Simulation summary

RPBE on r2SCAN geometries gives Bi substituting for Si in iridium silicide IrSi (No. 62) (rich limits set by the pure elements or spontaneous vacancies, ignoring other compounds) (remark: not checked against measurements) a defect formation energy of dissolved Bi, Ir-rich chemical potentials, bulk Bi reference of 1.49 eV and a defect formation energy of dissolved Bi, Si-rich chemical potentials, bulk Bi reference of 2.82 eV.
RPBE on r2SCAN geometries predicts that Hf on Si's site in TiSi2 (Cmcm) (the lowest of the inequivalent sites) (remark: not checked against measurements) has a heat of solution of hafnium (references: bulk Hf and bulk Si) of 0.97 eV.